First-principles data

| formula | space group | case | method | result |
|---|---|---|---|---|
| Ca₃MgCdO₅ | Cm | - | DFT-HSE06 | complexity factor of the electrons in HSE06 1; electron mass in HSE06, in the lightest direction 0.38 mₑ; electron mass in HSE06, in the heaviest direction 0.44 mₑ; least vertical distance from the electrons' band to the next, near its edge, in HSE06 2.67 eV; assured complexity factor of the electrons in HSE06 1; assured density-of-states mass of the electrons in HSE06 0.40 mₑ |
| DyIn3O6 | I212121 | - | DFT-r2SCAN | density 7.39 g/cm³; energy above competing phases 27 meV/atom |
| Zr₃As | Cmcm | (021) face | DFT-r2SCAN | work function 3.67 eV |
| Sr3Nb2O7 | I4/mmm | - | DFT-r2SCAN | surface energy of the lowest termination of the easiest face 0.67 J/m²; work function of the lowest termination of the easiest face 2.14 eV |